r²SCAN+rVV10//rev-vdW-DF2 gives the reaction MoCp(CO)2(NO)* → MoCp(CO)2* + NO* on Mo(110) precovered with 4.6 NH per nm² (1.75 nm² cell) (remark: the same calculation in rev-vdW-DF2 missed its lab check on clean surfaces' barriers; the saddle has no imaginary mode on a rigid slab; a lower path, on which other bonds change too, may exist) an energy of the transition state relative to the gas-phase reactant of -5.20 eV and an energy of the transition state less that on the clean surface, both relative to the gas of 1.06 eV.

RPBE//rev-vdW-DF2 gives Ir(CH2CHCH2)3* → Ir(CH2CHCH2)2(CH2CCH2)* + H* on Ir(111) precovered with 7.4 O/nm² (1.61 nm² cell) (remark: the barrier may be far too high, as the path may not begin at the reactant's lowest pose; any barrier to entering the layer is left out) an energy of the transition state relative to the gas-phase reactant of 1.27 eV.

r²SCAN+rVV10//rev-vdW-DF2 predicts that the reaction Ru(acac)2(CO)2* → Ru(CH3C(O)CHC(CH2)O)(acac)(CO)2* + H* on Ru(10-15) precovered with 1.2 acac per nm² (1.69 nm² cell, acac: acetylacetonate) (remark: the same calculation in rev-vdW-DF2 missed its lab check on clean surfaces' barriers; any barrier to entering the layer is left out) has an energy of the transition state relative to the gas-phase reactant of -3.68 eV.

RPBE//rev-vdW-DF2 gives the dissociation of adsorbed HCOOH to adsorbed HCO and OH on the Rh(211) surface with CH2CHCH2 preadsorbed at a coverage of 2.8 nm⁻² (1.07 nm² cell) (remark: the layer rearranges into a higher form than its reference, and a lower one may exist; any barrier to entering the layer is left out) an energy of the transition state relative to the gas-phase reactant of 1.16 eV.

RPBE//rev-vdW-DF2 predicts that the reaction AlH3(N(CH3)3)* → AlH2(N(CH3)3)* + H* on Al/Sc-terminated Al3Sc(111) precovered with 5.2 I per nm² (1.16 nm² cell) has an energy of the transition state relative to the gas-phase reactant of 0.28 eV.

optB88-vdW//rev-vdW-DF2 gives the elementary step Ni(CH2CHCH2)2(ads) → Ni(CH2CHCH2)(CH2CHCH)(ads) + H(ads) on N(CH3)2-precovered (2.9 nm⁻²) δ-Ni2Si(100) with Ni termination, indexed in the b < a < c setting (1.05 nm² cell) (remark: the same calculation in rev-vdW-DF2 missed its lab check on clean surfaces' barriers; the layer rearranges into a higher form than its reference, and a lower one may exist) an energy of the transition state relative to the gas-phase reactant of -0.47 eV.